formula, symmetry, system, functional, remark, result
a-InGaZnO₄ obtained at a quenching rate of 3 K ps⁻¹, -, "O atom (bonded to 1 In, 2 Ga and 1 Zn; 2.78 Å from the defect) at an O vacancy holding one H (charge -1; as H on metal; the missing O was bonded to 2 Ga and 1 Zn; nearest metals Ga at 1.6 Å, Zn at 1.7 Å, Ga at 2.1 Å, Ga at 3.1 Å and Zn at 3.5 Å)", DFT (r2SCAN), "such values missed their lab check; a learned potential made the glass; it may ionize in a larger cell; metals trap two of the electrons, and in HSE06 such forms are almost never as stable as charge +1", electric quadrupole coupling constant C_Q of the O-17 nucleus 2.65 MHz; η_Q 0.16
Pd3Si-terminated Fe2P-type Pd2Si(0001) / 2.8 O atoms per nm² / Pd3Si2-terminated Fe2P-type Pd2Si(0001) junction, -, "listed from the bottom up, close-packed rows parallel, the two leads aligned", DFT (r2SCAN), an idealized interface; a lower structure may exist, average QTAIM (Bader) charge of the interlayer O atoms -1.55 e; nearest-neighbour O–Si spacing (minimum) 1.62 Å; nearest-neighbour O–Pd spacing (minimum) 2.27 Å
Cu, Fm3̄m, "atomic S adsorbate on the (111)-oriented surface, unreconstructed, with the A step (close-packed, with a square microfacet), on the vicinal (557) surface with terraces 12.4 Å wide, one S per 7.6 Å of step", RPBE on rescaled PBEsol geometries, not checked against measurements, "terrace-to-step segregation energy (lowest-energy site on each, positive for enrichment at steps) 0.32 eV; change in step energy per unit length on moving S from the terrace to the step -41 meV/Å; dilute-limit Boltzmann estimate of log10(best step site occupancy/best terrace site occupancy) at 25 °C 5.4; dilute-limit Boltzmann estimate of log10(best step site occupancy/best terrace site occupancy) at 200 °C 3.4; dilute-limit Boltzmann estimate of log10(best step site occupancy/best terrace site occupancy) at 400 °C 2.4"
amorphous In-Ga-Zn oxide (In:Ga:Zn = 2:1:1), -, "In atom (bonded to 5 O; 3.30 Å from the defect) at interstitial H (charge +1; as a hydroxyl; nearest metals Ga at 2.5 Å, In at 2.7 Å, In at 3.0 Å, In at 3.3 Å and Zn at 3.5 Å)", DFT (r2SCAN), "not checked against measurements; a learned potential made the glass; without the cell's charged background, about 0.2 eV higher per unit of positive charge; with the core hole its sign may differ", "initial-state In 1s core-level shift (CLS) from the mean In binding energy in the defect-free film 0.17 eV; In 1s BE shift (initial state only, same atom, defective minus pristine) 0.01 eV"
"breaking of the Mo-O bond in a cluster model of MoO₃, MoO₂(OH)-OMoO₂OH, on reaction with F⁻ in the aqueous phase", -, "3 further explicit waters, etchant at 1 mol/L, a path on which the metal first binds the new group", ωB97M-V/SMD//B3LYP-D4, "this method missed its lab check; the vibrations don't confirm a saddle; includes the metal's uptake of water; the metal may hold too few waters; forms with a further bridge, which can be much lower, were left out", Gibbs free energy change ΔG on going from the separated reactants to the second TS (Mo–O scission) at 25 °C -2.3 kJ/mol
bare Co(0001), -, "Cl atom (bonded to 3 Co of the surface) of reacted ClF3 (split into Cl (on Co) and 3 × F (on Co)), coverage 1.19 per nm²", r2SCAN on r2SCAN+rVV10 geometries, other products may be lower, Q_Bader of Cl (ground state) -0.51 e; Bader charge of Cl with the core hole (hole charge included) -0.02 e; increase in the adsorbate's Bader electron population with the core hole (an overestimate of the charge transfer) 0.55
supported Al_4 cluster on bare m-HfO₂(1̄11), -, "lowest form found, unreacted with the surface", DFT (PBEsol), the same calculation in r2SCAN+rVV10 missed its lab check, "E_f/atom, referenced to the bulk metal 0.92 eV; cluster binding energy per atom with respect to atoms in vacuum (> 0 if bound) 2.89 eV; E_2 + E_2 − E_N (adsorbed clusters, N the total number of atoms) 1.32 eV"
"CH₃CH₂CH₂C(ads) → CH₃CH₂CHC(ads) + H(ads) on TiSi(210) (Si termination, b < c < a setting)", -, -, harmonic transition-state theory on rev-vdW-DF2, this method missed its lab check on barriers, log10 of the forward rate constant in s⁻¹ at 200 °C 8.3; log10 of the forward rate constant in s⁻¹ at 300 °C 9.2; log10 of the forward rate constant in s⁻¹ at 400 °C 9.9; base-10 logarithm of the per-site reverse rate constant in s⁻¹ at 300 °C and unit coverages 10.2
an O vacancy near the interface of amorphous HfO2 on amorphous InGaZn4O7, -, "5.1 Å into the amorphous InGaZn4O7 from interface 2, at a site bonded to 2 Ga + 2 Zn", hybrid DFT (HSE06), one site in one model; one charge is only metastable; the defect moves or rebonds away from this site; a lower structure may be missing; this method missed its lab check; includes rebonding, vertical CTL (+1 → +2) referenced to the VBM of a-InGaZn₄O₇ 0.98 eV; relaxation energy after the vertical transition from charge +1 to +2 3.39 eV; ΔQ (+2/+1) 16.4 amu^½ Å
asymmetric 51.7° grain boundary (6 -8 5)/(2 0 -1) (Σ25) in fcc Rh, -, -, PBEsol + Landauer transport, the same calculation in r2SCAN missed its lab check, "specific resistance (resistance × area) 0.442 fΩ m²; average probability that an electron coming from the (6 8̄ 5) grain is reflected 49.2 %; average probability that an electron coming from the (2 0 1̄) grain is reflected 51.4 %; area-normalised Landauer conductance, G/A 1.137 ×10¹⁵ S/m²"
Si–Ge oxidation by HO₂⁻(aq) in SiGe modeled as the SiH(GeH₃)(OH)-GeH₃ cluster, -, "3 further explicit waters, etchant at 1 mol/L, multistep oxidation", ωB97M-V/SMD//B3LYP-D4, this method missed its lab check, "ΔE_elec of the reactant complex vs. separated reactants -69.5 kJ/mol; E_el(TS1, Si-O formation) − E_el(separated reactants) -47.5 kJ/mol; electronic energy change on forming the intermediate adduct from the isolated reactants -67.0 kJ/mol; electronic energy of the second transition state relative to the separated reactants (Ge-O forms, Si-Ge breaks, O-O breaks and H transfer) -45.4 kJ/mol; electronic energy of the product complex relative to the isolated reactants -522.6 kJ/mol"
"van der Waals stack of 5 WSe₂ sheets in the order AbA, BaB, AcA, CbC, BcB", -, "sites lettered from the bottom, anions in capitals", optB86b-vdW, not checked against measurements, "vertical distance between the adjacent surface atomic planes of layers 1 and 2, counted from the bottom 3.188 Å; vertical distance between the adjacent surface atomic planes of layers 2 and 3, counted from the bottom 3.199 Å; vertical distance between the adjacent surface atomic planes of layers 3 and 4, counted from the bottom 3.198 Å; vertical distance between the adjacent surface atomic planes of layers 4 and 5, counted from the bottom 3.187 Å"
bromine ad-atom on a free-standing single sheet of hexagonal BN, -, -, rev-vdW-DF2, its spin or shape changed in this method; such values missed their lab check, ε(0/+) − E_v -0.82 eV; charge-state transition energy E(+1/0) on the absolute vacuum scale -6.80 eV
the aqueous cleavage of the Si-Si bond of SiH(OH)-SiH2 in the ring SiH(OH)(SiH2)3 (a cluster model of amorphous silicon) by HF, -, "3 further explicit waters, etchant at 1 mol/L, associative path", r2SCAN-D4/SMD//B3LYP-D4, this method missed its lab check, "Gibbs free energy of the reactant complex relative to the separated reactants at 25 °C 17.2 kJ/mol; relative Gibbs energy of TS1 (Si-F bond forming and H transfer, 25 °C, separated reactants taken as zero) 50.6 kJ/mol; ΔG(INT1, adduct) at 25 °C relative to separated reactants 33.4 kJ/mol; ΔG(separated reactants → TS2) for Si–Si bond cleavage at 25 °C 48.7 kJ/mol; Gibbs free energy change at 25 °C from the separated reactants to the second intermediate, with the bond broken and a new group bonded to the central atom 9.7 kJ/mol; ΔG_PC relative to isolated reactants (T = 25 °C) -128.5 kJ/mol"
4H-SiC, -, "F-on-C substitution (FC), on the quasi-cubic site of C, net spin 0 μB at charge +1 and 1 μB at charge 0", DFT (r2SCAN), "such barriers missed their lab check, and real ones can be far lower", "ΔE_b for hole capture, q = 0 (classical, from potential energy curves along the configuration coordinate) 1.77 eV"
*BHOC(CF₃)(CHC(CF₃)(O)) dissociation to *hfac + *BH on Ru(0001), -, hfac: hexafluoroacetylacetonate, optB88-vdW//rev-vdW-DF2, the same calculation in rev-vdW-DF2 missed its lab check, activation energy (E_a) relative to the adsorbed reactant state 1.13 eV
LaScO₃ (perovskite), -, "(111) film at 0% biaxial strain, space group P21/c, pseudocubic axes a ≤ b ≤ c, single domain at 0 K and fixed strain", DFT (LDA), not checked against measurements; functionals give different space groups, "out-of-plane ε_r between E = −1 and +1 MV/cm 29.5; induced OOP polarization at a bias field of 1 MV/cm 2.52 μC/cm²; ESD (1 MV/cm, field normal to film) 1.26 J/cm³"
NbO, Pm3̄m, r2SCAN structure, hybrid DFT (HSE06), -, ρ₀λ figure of merit in the constant-mean-free-path approximation 13.3 ×10⁻¹⁶ Ω m²
zincblende AlSb, -, "Si-on-Al substitution (SiAl), charge +1, no free-carrier scattering, 1e20 defects/cm³", HSE06 (partly with r2SCAN force constants) + T-matrix and Boltzmann transport, the same calculation in r2SCAN missed its lab check on dopants that give free carriers, average phonon-defect scattering rate at 0.5 THz due to the mass difference only 5.2e-06 ns⁻¹; average phonon-defect scattering rate at 1 THz due to the mass difference only 0.00010 ns⁻¹; average phonon-defect scattering rate at 1.5 THz due to the mass difference only 0.00097 ns⁻¹; average phonon-defect scattering rate at 2 THz due to the mass difference only 0.0056 ns⁻¹; average phonon-defect scattering rate at 3 THz due to the mass difference only 0.0072 ns⁻¹
the gas-phase ion-pair formation e⁻ + TeOBr → TeO⁺ + Br⁻ + e⁻, -, -, r2SCAN-D4//ωB97X-D3(BJ), not checked against measurements, thermodynamic threshold (T = 0 K) 8.30 eV
Al(CH₃)₂ClI* decomposition to Al(CH₃)ClI* + CH₃* on an Al-terminated γ-TiAl(110) slab, -, -, harmonic transition-state theory on optB88-vdW//rev-vdW-DF2, the same calculation in rev-vdW-DF2 missed its lab check on barriers, log10 of the forward rate constant in s⁻¹ at 200 °C 0.3; log10 of the forward rate constant in s⁻¹ at 300 °C 2.5; log10 of the forward rate constant in s⁻¹ at 400 °C 4.0; base-10 logarithm of the per-site reverse rate constant in s⁻¹ at 300 °C and unit coverages 1.0
amorphous In-Ga-Zn oxide (In:Ga:Zn = 4:2:3), -, "O atom (neighbours Zn at 1.92 Å (which has 3 O), Ga at 2.10 Å (5 O), In at 2.10 Å (5 O), In at 2.58 Å (6 O); 3.3 Å from the defect) at an O vacancy (charge 0; the missing O was bonded to 1 In, 1 Ga and 1 Zn; nearest metals Ga at 1.5 Å, In at 1.7 Å, Zn at 2.3 Å, In at 3.2 Å and Zn at 3.4 Å)", DFT (r2SCAN), not checked against measurements; a learned potential made the glass; with the core hole its sign may differ, "initial-state O 1s core-level shift (CLS) from the mean O binding energy in the defect-free film 0.18 eV; O 1s BE shift (initial state only, same atom, defective minus pristine) 0.39 eV"
baddeleyite (ZrO₂), -, "B-on-O substitution (BO), on the 4e site with 3 Zr + 1 O neighbours at a mean 2.21 Å", hybrid DFT (HSE06), -, nearest-neighbor B-O distance (charge state -1) 1.51 Å; magnitude of the B displacement from its lattice site for defect charge -1 1.21 Å; nearest-neighbor B-Zr distance (charge state -3) 2.17 Å; magnitude of the B displacement from its lattice site for defect charge -3 0.99 Å
amorphous GaZnO_x (Ga/Zn = 1/5), -, "O atom (bonded to 1 Ga and 2 Zn at 1.81 to 1.99 Å), defect-free, quenched sample 2", DFT (r2SCAN), such values missed their lab check; a learned potential made the glass, electric quadrupole coupling constant C_Q of the O-17 nucleus 3.46 MHz; η_Q 0.87
HfSiO4, I41/amd, "vacancy of Si, charge +1, spin 3/2, about Cs symmetry, nucleus: O with 1 O at 1.31 Å and 2 Hf at 2.21 to 2.84 Å, 6.54 Å from the atom with the most spin", hybrid DFT (HSE06), "this charge is never the stable one; a lower, rearranged state exists; the state is in doubt; the ground state is unsure", ¹⁷O principal hyperfine coupling constant (smallest in magnitude) 15.1 MHz; ¹⁷O HFC principal value A_ii (second largest in magnitude) 17.3 MHz; largest-magnitude principal value of the ¹⁷O hyperfine tensor -75.5 MHz; A_iso^core(¹⁷O) 25.5 MHz
aqueous cleavage of the P-O bond of [P(O)(OH)2-OP(O)2(OH)]⁻ by water, -, "3 further explicit waters, in pure water, direct path with no adduct", r2SCAN-D4/SMD//B3LYP-D4, this method missed its lab check, "Gibbs free energy of the reactant complex relative to the separated reactants at 25 °C -30.5 kJ/mol; Gibbs energy of the transition state relative to the separated reactants (P-O forms and P-O breaks, 25 °C) 84.2 kJ/mol; ΔG_PC relative to isolated reactants (T = 25 °C) -51.3 kJ/mol"
amorphous SiOCN with 11% H (modelled as Si40O40N18C10H14), -, "reaction Si-C + NH3 → Si-NH2 + H-C of one molecule with one Si-C bond, at one 1.89 Å bond picked for a low transition state, with the attacked Si bonded to 2 O, 1 N and 1 C, and the leaving C to 2 H and 2 Si at angles of 101°, 111° and 118° to the bond, with the molecule beside it, before it reacts", r2SCAN+rVV10, the glass is a bond-switching model, "distance between the attacked Si and the leaving C 1.89 Å; interatomic distance from the attacked Si center to the N of the reacting molecule 4.48 Å; N–H distance (N from the molecule, H the transferred atom) 1.02 Å; C(leaving)–H(transferred) distance 2.98 Å"
neutral S atom interacting with a neutral Ru atom in vacuum, -, "lowest electronic state found, head-on collision, by centre-of-mass energy", scalar-relativistic LDA, not checked against measurements, turning-point distance for a collision energy of 1000 eV 0.543 Å; turning-point distance for a collision energy of 3000 eV 0.3715 Å
gas-phase dissociative electron attachment e⁻ + SeH(OEt) → Se(OEt)⁻ + H, -, -, PBE0-D3(BJ)//ωB97X-D3(BJ), not checked against measurements, thermodynamic threshold (T = 0 K) 1.11 eV
gas-phase dissociation SiH2(PMe3) → SiH2 + PMe3, -, -, PBE0-D3(BJ)//ωB97X-D3(BJ), not checked against measurements, BDE(0 K) 1.90 eV
HfO₂ on SiO₂/Si(001), -, O atom (bonded to 2 Si at 1.64 Å with an angle of 134°; 3.1 Å from the defect's centre; 0.8 Å into the amorphous SiO2 from the Si/SiO2 interface at the channel's upper face) at interstitial H (charge -1; 2.2 Å into the amorphous SiO2 from the Si/SiO2 interface at the channel's upper face) in a stack, PBEsol ΔSCF on HSE06 geometries, atoms' shifts narrowly missed their lab check; one small model of the interface; includes a wider rearrangement of the stack, "O 1s XPS peak shift on the binding-energy scale, measured from the mean position inside the defect-free amorphous SiO₂ covering the top of the channel -0.56 eV; initial-state part of the O 1s shift (relative to the mean line inside the amorphous SiO2 on the channel's upper face without the defect) 0.02 eV; final-state (screening) part of the O 1s shift (relative to the mean line inside the amorphous SiO2 on the channel's upper face without the defect) -0.58 eV"
the reaction SiN(CH3)2* → N(CH3)2* + Si* on Si-terminated tetragonal MoSi2(112), -, -, RPBE//rev-vdW-DF2, "no saddle, as the path falls straight to the products; the top lies below the separated reactants or products", "maximum energy along the proposed reaction path, relative to the adsorbed reactant -0.09 eV"